According to hybrid DFT (HSE06), Cu_Ir (site 2 of 2) in VMoIr6 (P-6m2, No. 187) (with 16.7% copper) has a D(E) averaged from about 0.4 eV below to about 0.4 eV above EF of 0.453 states/eV per atom. According to SevenNet-0 (machine-learned potential), Y2NO (R-3m, No. 166) (remark: without LO-TO splitting) has a highest Γ-point phonon frequency of 355 cm⁻¹. According to DFT (LDA), the Si2GeSn(100) surface (Fmm2, No. 42) (H-capped slab of thickness 12.1 Å) has an ionization energy of 4.4 eV. According to hybrid DFT (HSE06), neutral Cu_Mg in Mg2Cu5Ga4 (Fmmm, No. 69) (33-atom supercell, referenced to the pure elements) (remark: doubtful: it includes the strain energy of another functional's geometry) has an E_form of 0.7 eV. According to sX-LDA, the Sr2CeO4(100) surface (Pbam, No. 55) (film thickness 6.1 Å) has a CBM depth below vacuum of 2.9 eV. At the HSE06+D3(BJ) level, Zn substituting for As in AsSBr (P21/m) (1 in 8) shows a calculated width of the largest electronic gap close to EF of 1.941 eV and a calculated occupied-unoccupied gap of 0.000 eV. In experiments on undoped AsSBr (phase not stated), the band gap is 2.5 eV (thermal gap from conductivity, conductivity versus temperature). At the DFT (r2SCAN) level, neutral V_In (10-fold site) in AgIn3 (Pm-3m, No. 221) (calculated in a cell of 24 atoms) (remark: doubtful) shows a D(E) averaged from about 0.4 eV below to about 0.4 eV above EF of 0.381 states/eV per atom. According to LAK, Si_Al in D019 YAl3 (P6_3/mmc, No. 194) (1-in-18 replacement) has a D(E) averaged from about 0.4 eV below to about 0.4 eV above EF of 0.254 states/eV per atom.